Calculations on K_Nb in a-Ni$_{60}$Nb$_{40}$ (sample mean, one value per site) with DFT (r2SCAN) (remark: a learned potential made the glass) yield a Bader partial charge of potassium of 0.53 e, an atoms-in-molecules (AIM) volume of K of 13.7 Å³, a local magnetic moment of K of 0 μ_B and a nearest-neighbour distance from K of 2.73 Å.